transition-state theory on r2SCAN+rVV10 (no better than guessing on published processes) predicts that the initial uptake of HfCl4 with no inhibitor on amorphous Si3N4 film surface (4.3 NH2/nm² and 4.3 NH/nm²) against amorphous SiO2 film surface (4.1 OH/nm²) (precursor pressure of 10 Pa) (remark: this method missed its lab check on sticking probabilities; first steps on ideal surfaces, not a film's selectivity; one patch of a glass that a learned potential made; the slab has a lower form; this approach missed its lab check on selectivity; uptake on Si3N4 may be too high) has an orders of magnitude by which the uptake rate on Si3N4 exceeds that on SiO2 at 150 °C of 0.0, an orders of magnitude by which the uptake rate on Si3N4 exceeds that on SiO2 at 250 °C of 0.0 and an orders of magnitude by which the uptake rate on Si3N4 exceeds that on SiO2 at 350 °C of 0.0.